DFT results

[scalar-relativistic r2SCAN] isolated Be⁰–F⁰ atom pair, energies in the center-of-mass system, classical scattering by the repulsive branch of the lowest state identified (remark: not checked against measurements): cross section for momentum transfer at an energy of 100 eV = 1.15 Å², cross section for momentum transfer at an energy of 300 eV = 0.527 Å², cross section for momentum transfer at an energy of 1000 eV = 0.177 Å², cross section for momentum transfer at an energy of 3000 eV = 0.0559 Å²
[scalar-relativistic MP2] isolated N⁰–La⁰ atom pair, energies in the center-of-mass system, classical scattering by the repulsive branch of the lowest state identified (remark: not checked against measurements): cross section for momentum transfer at an energy of 100 eV = 2.98 Å², cross section for momentum transfer at an energy of 300 eV = 1.81 Å², cross section for momentum transfer at an energy of 1000 eV = 0.870 Å², cross section for momentum transfer at an energy of 3000 eV = 0.394 Å²
[scalar-relativistic LDA] isolated B⁰–Pb⁰ atom pair, energies in the center-of-mass system, classical scattering by the repulsive branch of the lowest state identified (remark: not checked against measurements): cross section for momentum transfer at an energy of 100 eV = 2.85 Å², cross section for momentum transfer at an energy of 300 eV = 1.65 Å², cross section for momentum transfer at an energy of 1000 eV = 0.797 Å², cross section for momentum transfer at an energy of 3000 eV = 0.359 Å²
[scalar-relativistic CCSD(T)] isolated B⁰–Si⁰ atom pair, energies in the center-of-mass system, classical scattering by the repulsive branch of the lowest state identified (remark: not checked against measurements; less sure, as one determinant describes the pair poorly): cross section for momentum transfer at an energy of 100 eV = 1.73 Å², cross section for momentum transfer at an energy of 300 eV = 0.835 Å², cross section for momentum transfer at an energy of 1000 eV = 0.335 Å², cross section for momentum transfer at an energy of 3000 eV = 0.114 Å²
[scalar-relativistic ωB97M-V] an isolated pair of neutral In and W atoms, lowest electronic state found, classical scattering by the repulsive part of the potential, by centre-of-mass energy (remark: not checked against measurements): cross section for momentum transfer at an energy of 100 eV = 5.52 Å², cross section for momentum transfer at an energy of 300 eV = 3.54 Å², cross section for momentum transfer at an energy of 1000 eV = 2.04 Å², cross section for momentum transfer at an energy of 3000 eV = 1.15 Å²
[scalar-relativistic PBE0] isolated Ge⁰–Ta⁰ atom pair, energies in the center-of-mass system, classical scattering by the repulsive branch of the lowest state identified (remark: not checked against measurements): cross section for momentum transfer at an energy of 100 eV = 4.56 Å², cross section for momentum transfer at an energy of 300 eV = 2.92 Å², cross section for momentum transfer at an energy of 1000 eV = 1.66 Å², cross section for momentum transfer at an energy of 3000 eV = 0.933 Å²
[scalar-relativistic CCSD(T)] isolated F⁰–Br⁰ atom pair, energies in the center-of-mass system, classical scattering by the repulsive branch of the lowest state identified (remark: not checked against measurements): cross section for momentum transfer at an energy of 100 eV = 2.61 Å², cross section for momentum transfer at an energy of 300 eV = 1.61 Å², cross section for momentum transfer at an energy of 1000 eV = 0.774 Å², cross section for momentum transfer at an energy of 3000 eV = 0.348 Å²
[scalar-relativistic PBE0] isolated B⁰–Rh⁰ atom pair, energies in the center-of-mass system, classical scattering by the repulsive branch of the lowest state identified (remark: not checked against measurements): cross section for momentum transfer at an energy of 100 eV = 2.25 Å², cross section for momentum transfer at an energy of 300 eV = 1.34 Å², cross section for momentum transfer at an energy of 1000 eV = 0.620 Å², cross section for momentum transfer at an energy of 3000 eV = 0.269 Å²
[scalar-relativistic r2SCAN] isolated Sc⁰–Xe⁰ atom pair, energies in the center-of-mass system, classical scattering by the repulsive branch of the lowest state identified (remark: not checked against measurements): cross section for momentum transfer at an energy of 100 eV = 5.12 Å², cross section for momentum transfer at an energy of 300 eV = 3.01 Å², cross section for momentum transfer at an energy of 1000 eV = 1.49 Å², cross section for momentum transfer at an energy of 3000 eV = 0.749 Å²
[scalar-relativistic ωB97M-V] isolated Ge⁰–Rh⁰ atom pair, energies in the center-of-mass system, classical scattering by the repulsive branch of the lowest state identified (remark: not checked against measurements): cross section for momentum transfer at an energy of 100 eV = 4.31 Å², cross section for momentum transfer at an energy of 300 eV = 2.78 Å², cross section for momentum transfer at an energy of 1000 eV = 1.51 Å², cross section for momentum transfer at an energy of 3000 eV = 0.811 Å²
[scalar-relativistic Hartree-Fock] isolated Ar⁰–Au⁰ atom pair, energies in the center-of-mass system, classical scattering by the repulsive branch of the lowest state identified (remark: not checked against measurements): cross section for momentum transfer at an energy of 100 eV = 4.42 Å², cross section for momentum transfer at an energy of 300 eV = 2.73 Å², cross section for momentum transfer at an energy of 1000 eV = 1.50 Å², cross section for momentum transfer at an energy of 3000 eV = 0.773 Å²
[scalar-relativistic CCSD(T)] an isolated pair of neutral Zn and Ru atoms, lowest electronic state found, classical scattering by the repulsive part of the potential, by centre-of-mass energy (remark: not checked against measurements): cross section for momentum transfer at an energy of 100 eV = 4.11 Å², cross section for momentum transfer at an energy of 300 eV = 2.58 Å², cross section for momentum transfer at an energy of 1000 eV = 1.42 Å², cross section for momentum transfer at an energy of 3000 eV = 0.779 Å²
[scalar-relativistic PBE0] an isolated pair of neutral Tl and Bi atoms, lowest electronic state found, classical scattering by the repulsive part of the potential, by centre-of-mass energy (remark: not checked against measurements): cross section for momentum transfer at an energy of 100 eV = 6.33 Å², cross section for momentum transfer at an energy of 300 eV = 4.27 Å², cross section for momentum transfer at an energy of 1000 eV = 2.55 Å², cross section for momentum transfer at an energy of 3000 eV = 1.46 Å²
[scalar-relativistic Hartree-Fock] isolated Se⁰–Hg⁰ atom pair, energies in the center-of-mass system, classical scattering by the repulsive branch of the lowest state identified (remark: not checked against measurements): cross section for momentum transfer at an energy of 100 eV = 4.99 Å², cross section for momentum transfer at an energy of 300 eV = 3.26 Å², cross section for momentum transfer at an energy of 1000 eV = 1.87 Å², cross section for momentum transfer at an energy of 3000 eV = 1.02 Å²
[scalar-relativistic MP2] an isolated pair of neutral Ga and Zr atoms, lowest electronic state found, classical scattering by the repulsive part of the potential, by centre-of-mass energy (remark: not checked against measurements; less sure, as one determinant describes the pair poorly): cross section for momentum transfer at an energy of 100 eV = 4.25 Å², cross section for momentum transfer at an energy of 300 eV = 2.60 Å², cross section for momentum transfer at an energy of 1000 eV = 1.42 Å², cross section for momentum transfer at an energy of 3000 eV = 0.761 Å²
[scalar-relativistic PBE0] isolated Si⁰–As⁰ atom pair, energies in the center-of-mass system, classical scattering by the repulsive branch of the lowest state identified (remark: not checked against measurements): cross section for momentum transfer at an energy of 100 eV = 3.30 Å², cross section for momentum transfer at an energy of 300 eV = 1.89 Å², cross section for momentum transfer at an energy of 1000 eV = 0.965 Å², cross section for momentum transfer at an energy of 3000 eV = 0.446 Å²
[scalar-relativistic r2SCAN] isolated Kr⁰–Sr⁰ atom pair, energies in the center-of-mass system, classical scattering by the repulsive branch of the lowest state identified (remark: not checked against measurements): cross section for momentum transfer at an energy of 100 eV = 5.28 Å², cross section for momentum transfer at an energy of 300 eV = 3.06 Å², cross section for momentum transfer at an energy of 1000 eV = 1.55 Å², cross section for momentum transfer at an energy of 3000 eV = 0.812 Å²
[scalar-relativistic MP2] isolated F⁰–Au⁰ atom pair, energies in the center-of-mass system, classical scattering by the repulsive branch of the lowest state identified (remark: not checked against measurements): cross section for momentum transfer at an energy of 100 eV = 3.20 Å², cross section for momentum transfer at an energy of 300 eV = 1.98 Å², cross section for momentum transfer at an energy of 1000 eV = 1.04 Å², cross section for momentum transfer at an energy of 3000 eV = 0.511 Å²
[scalar-relativistic ωB97M-V] an isolated pair of neutral C and Ba atoms, lowest electronic state found, classical scattering by the repulsive part of the potential, by centre-of-mass energy (remark: not checked against measurements): cross section for momentum transfer at an energy of 100 eV = 3.02 Å², cross section for momentum transfer at an energy of 300 eV = 1.73 Å², cross section for momentum transfer at an energy of 1000 eV = 0.809 Å², cross section for momentum transfer at an energy of 3000 eV = 0.352 Å²
[scalar-relativistic MP2] an isolated pair of neutral Zn and Ba atoms, lowest electronic state found, classical scattering by the repulsive part of the potential, by centre-of-mass energy (remark: not checked against measurements): cross section for momentum transfer at an energy of 100 eV = 4.66 Å², cross section for momentum transfer at an energy of 300 eV = 2.91 Å², cross section for momentum transfer at an energy of 1000 eV = 1.64 Å², cross section for momentum transfer at an energy of 3000 eV = 0.864 Å²
[scalar-relativistic r2SCAN] an isolated pair of neutral Ti and Pt atoms, lowest electronic state found, classical scattering by the repulsive part of the potential, by centre-of-mass energy (remark: not checked against measurements): cross section for momentum transfer at an energy of 100 eV = 4.10 Å², cross section for momentum transfer at an energy of 300 eV = 2.69 Å², cross section for momentum transfer at an energy of 1000 eV = 1.55 Å², cross section for momentum transfer at an energy of 3000 eV = 0.834 Å²
[scalar-relativistic MP2] an isolated pair of neutral Sr and Ru atoms, lowest electronic state found, classical scattering by the repulsive part of the potential, by centre-of-mass energy (remark: not checked against measurements; far from CCSD(T), as second order isn't enough): cross section for momentum transfer at an energy of 100 eV = 4.53 Å², cross section for momentum transfer at an energy of 300 eV = 3.00 Å², cross section for momentum transfer at an energy of 1000 eV = 1.70 Å², cross section for momentum transfer at an energy of 3000 eV = 0.888 Å²
[scalar-relativistic PBE0] isolated Sb⁰–Hg⁰ atom pair, energies in the center-of-mass system, classical scattering by the repulsive branch of the lowest state identified (remark: not checked against measurements): cross section for momentum transfer at an energy of 100 eV = 5.86 Å², cross section for momentum transfer at an energy of 300 eV = 3.89 Å², cross section for momentum transfer at an energy of 1000 eV = 2.26 Å², cross section for momentum transfer at an energy of 3000 eV = 1.27 Å²
[scalar-relativistic LDA] isolated Na⁰–Sb⁰ atom pair, energies in the center-of-mass system, classical scattering by the repulsive branch of the lowest state identified (remark: not checked against measurements): cross section for momentum transfer at an energy of 100 eV = 3.58 Å², cross section for momentum transfer at an energy of 300 eV = 2.17 Å², cross section for momentum transfer at an energy of 1000 eV = 1.07 Å², cross section for momentum transfer at an energy of 3000 eV = 0.506 Å²
[scalar-relativistic CCSD(T)] isolated neutral Rh–Rh atom pair, energies in the center-of-mass system, classical scattering by the repulsive branch of the lowest state identified (remark: not checked against measurements; less sure, as one determinant describes the pair poorly): cross section for momentum transfer at an energy of 1000 eV = 1.81 Å², cross section for momentum transfer at an energy of 3000 eV = 0.994 Å²
[scalar-relativistic MP2] isolated Cl⁰–W⁰ atom pair, energies in the center-of-mass system, classical scattering by the repulsive branch of the lowest state identified (remark: not checked against measurements): cross section for momentum transfer at an energy of 100 eV = 4.09 Å², cross section for momentum transfer at an energy of 300 eV = 2.55 Å², cross section for momentum transfer at an energy of 1000 eV = 1.37 Å², cross section for momentum transfer at an energy of 3000 eV = 0.705 Å²
[scalar-relativistic r2SCAN] isolated Tc⁰–Pd⁰ atom pair, energies in the center-of-mass system, classical scattering by the repulsive branch of the lowest state identified (remark: not checked against measurements): cross section for momentum transfer at an energy of 100 eV = 4.59 Å², cross section for momentum transfer at an energy of 300 eV = 3.05 Å², cross section for momentum transfer at an energy of 1000 eV = 1.80 Å², cross section for momentum transfer at an energy of 3000 eV = 0.981 Å²
[scalar-relativistic ωB97M-V] isolated Ca⁰–Cr⁰ atom pair, energies in the center-of-mass system, classical scattering by the repulsive branch of the lowest state identified (remark: not checked against measurements): cross section for momentum transfer at an energy of 100 eV = 3.15 Å², cross section for momentum transfer at an energy of 300 eV = 1.84 Å², cross section for momentum transfer at an energy of 1000 eV = 0.968 Å², cross section for momentum transfer at an energy of 3000 eV = 0.457 Å²
[scalar-relativistic MP2] isolated Br⁰–Mo⁰ atom pair, energies in the center-of-mass system, classical scattering by the repulsive branch of the lowest state identified (remark: not checked against measurements): cross section for momentum transfer at an energy of 100 eV = 4.70 Å², cross section for momentum transfer at an energy of 300 eV = 2.95 Å², cross section for momentum transfer at an energy of 1000 eV = 1.57 Å², cross section for momentum transfer at an energy of 3000 eV = 0.829 Å²
[scalar-relativistic PBE0] isolated Co⁰–Tc⁰ atom pair, energies in the center-of-mass system, classical scattering by the repulsive branch of the lowest state identified (remark: not checked against measurements): cross section for momentum transfer at an energy of 100 eV = 3.61 Å², cross section for momentum transfer at an energy of 300 eV = 2.35 Å², cross section for momentum transfer at an energy of 1000 eV = 1.36 Å², cross section for momentum transfer at an energy of 3000 eV = 0.733 Å²
[scalar-relativistic CCSD(T)] isolated He⁰–Ir⁰ atom pair, energies in the center-of-mass system, classical scattering by the repulsive branch of the lowest state identified (remark: not checked against measurements; less sure, as one determinant describes the pair poorly): cross section for momentum transfer at an energy of 100 eV = 1.67 Å², cross section for momentum transfer at an energy of 300 eV = 0.904 Å², cross section for momentum transfer at an energy of 1000 eV = 0.397 Å², cross section for momentum transfer at an energy of 3000 eV = 0.160 Å²
[scalar-relativistic LDA] isolated O⁰–In⁰ atom pair, energies in the center-of-mass system, classical scattering by the repulsive branch of the lowest state identified (remark: not checked against measurements): cross section for momentum transfer at an energy of 100 eV = 2.93 Å², cross section for momentum transfer at an energy of 300 eV = 1.73 Å², cross section for momentum transfer at an energy of 1000 eV = 0.870 Å², cross section for momentum transfer at an energy of 3000 eV = 0.397 Å²